First-principles data

## GaAl₂BN₄ (I-42m, no. 121)
PET-MAD-S 1.6 (machine-learned potential) results
energy of formation: -1.2 eV/atom

## Sc₂IrCu (Fm-3m, no. 225)
vdW-DF-cx results
remark: doubtful: it includes the strain energy of another functional's geometry
energy of formation: -0.7 eV/atom

## InAsO₃ (R3m, no. 160)
HSE results
energy of formation: -1.4 eV/atom

## AlNbO₄ (F-43m, no. 216)
SCAN results
energy of formation: -2.9 eV/atom